First-principles data

Task: estimate the HSE result for MgHgZn2Te4 (space group Ama2).
Answer: energy relative to the I-42m ordering 2.693 meV/atom

Q: What does GGA-PBEsol give for In3B2As4Sb (space group Cm)?
A: The calculated bandgap is 0.00 eV.

Q: What does MACE-MPA-0 (machine-learned potential) give for TaNbO5 (space group Cm) (+4.5% shear strain between [001] and [010])?
A: The strain energy Es is 3.138 meV/atom and the τ is 1.175 GPa.

Q: What does r2SCAN+rVV10 give for Li3MgV2Pd18 (space group I4mm) (remark: doubtful: it includes the strain energy of another functional's geometry)?
A: The formation energy is -0.28 eV per atom.

Q: What does GGA-PBEsol give for WCo2Al3 (space group P4/mmm)?
A: The electronic density of states near the Fermi level (within about 0.2 eV) is 0.553 states/eV per atom, the VRH shear modulus G is 88.73 GPa, the Young's modulus E in the Hill approximation is 231.3 GPa, the second-order elastic constant C11 is 378.6 GPa, the second-order elastic constant C12 is 74.33 GPa and the second-order elastic constant C13 is 168.2 GPa.

Task: estimate the rSCAN result for BaMgLa2O5 (space group Immm).
Answer: formation energy -3.38 eV per atom

Task: estimate the GGA-PBEsol result for alpha-B2O3 (space group P3121) (+3% uniaxial strain along [0001]).
Answer: effective mass of electrons 1.59 m_e

Task: estimate the mBJ result for PbSiTeO6 (space group P-6c2).
Answer: effective mass of electrons 0.56 m_e

Q: What does r²SCAN give for La2Ir4Si4ON (space group P4/mmm)?
A: The formation energy is -1.43 eV per atom.

Q: What does GGA-PBEsol give for KBiSn2O6 (space group R3) (on the lattice of KBiTi2O6)?
A: The lowest photon energy hν with α ≥ 10 μm⁻¹ is 3.605 eV, the reflectance (589 nm) is 16.58 %, the 589 nm refractive index is 2.374, the k at 589 nm is 0.000, the 193 nm refractive index is 2.112 and the k at 193 nm is 1.063.

Q: What does LDA give for Ca2Ir2Pb (space group Immm) (on the lattice of Ca2Ir2Al)?
A: The electronic density of states near the Fermi level (within about 0.2 eV) is 0.436 states/eV per atom.

Task: estimate the rVV10 result for C8H6Cl4 (space group P-1).
Answer: V/N 13.0 Å³ per atom

Task: estimate the HSE result for BaBiSbB2O7 (space group R3).
Answer: effective mass of electrons 0.60 m_e

Q: What does r²SCAN give for TaMoAsP (space group Imm2) (+1.5% uniaxial strain along [100], other dimensions held)?
A: The average nearest-neighbor distance is 2.521 angstrom, the smallest first-neighbour distance of tantalum is 2.539 angstrom and the longest center-to-vertex distance in the Ta coordination polyhedron is 2.631 angstrom.

Q: What does PBE0 give for In3GaPAs3 (space group P3m1) (-1.5% biaxial strain in the (0001) plane)?
A: The calculated smallest direct gap is 1.275 eV.

Q: What does GGA-PBEsol give for ScNb2O6 (space group P21)?
A: The calculated bandgap is 0.00 eV.

Task: estimate the r2SCAN+D3(BJ) result for C16H6S6 (space group C2/c).
Answer: effective mass of electrons 2.99 m_e

Task: estimate the HSE result for MgMnCoPt (space group F-43m) (on the lattice of MgMnRhPt).
Answer: electronic density of states near the Fermi level (within about 0.2 eV) 0.443 states/eV per atom, spin polarisation near the Fermi level -36.45 %, VRH shear modulus G 43.02 GPa, Young's modulus E in the Hill approximation 114.1 GPa, second-order elastic constant C11 136.5 GPa and second-order elastic constant C12 95.37 GPa

Q: What does GGA-PBEsol give for Ba2CaMnO6 (space group Fm-3m)?
A: The formation energy is -2.39 eV per atom.

Q: What does LDA give for Zr2VCo2Cu (space group P21/m) (remark: doubtful: it includes the strain energy of another functional's geometry)?
A: The energy relative to the C2/m ordering is -8.536 meV/atom.

Q: What does HSE give for Au2HgSiSSe3 (space group Cm) (remark: doubtful: it relaxed to a cell whose proportions differ from the given one's by over 8%)?
A: The calculated smallest direct gap is 1.631 eV and the hole effective mass mh* harmonically averaged over directions is 0.497 m_e.

Q: What does vdW-DF-cx give for CuZn2GaTe4 (space group I-42m)?
A: The calculated smallest direct gap is 0.666 eV.

Task: estimate the PET-OMAD-S (machine-learned potential) result for SrMoO3 (space group Imma) (-0.8% biaxial strain in the (001) plane).
Answer: V/N 12.3 Å³ per atom

Task: estimate the OFR2 result for Hf5VC6 (space group C2/m).
Answer: reflectance (589 nm) 46.13 %, 589 nm refractive index 3.612, k at 589 nm 2.355, 193 nm refractive index 1.926 and k at 193 nm 1.899